We ran RPBE on a (111)-oriented Ni$_{2}$CuAl surface in P4/mmm, No. 123 and found that its adsorption energy of O by RPBE is -0.20 eV.
When ZnHfN$_{2}$ in P3m1, No. 156 is calculated with TASK, the calculated band gap is 3.2 eV.
When a (11$\bar{2}$0)-oriented PdGe$_{23}$N$_{32}$ surface in R$\bar{3}$m, No. 166 is calculated with r2SCAN (remark: may be polar), the surface energy is 2.3 J/m².
When CuSn$_{2}$Sb$_{3}$ in Cc, No. 9 is calculated with r2SCAN+rVV10, the formation energy is 0.0 eV per atom.